Simulation summary

Formula	Symmetry	Case	Theory	Average volume per atom [Å³/atom]
Sr4Ir4CdInSi2	I4mm	-	HSE06	24.5
Lu2WMo	P4mm	-	PBEsol	20.7
Ag3Tl2BiO6	C2/m	-	MACE-MPA-0 (machine-learned potential)	17.5
Zn$_2$Ni$_3$As	No. 166	-	optB88-vdW	13.1
Tl$_2$Ga$_2$Se$_3$Te	No. 160	+2.4% biaxial strain in the (0001) plane	PET-OMat-S+D3(BJ) (machine-learned potential)	29.8
cobalt digermanide	No. 140	-	PBEsol	13.5
Ca$_2$Fe$_4$B$_4$ON	No. 65	-	BEEF-vdW	10.8
In5N2P2As	R3m	+1.6% biaxial strain in the (0001) plane	r²SCAN	22.4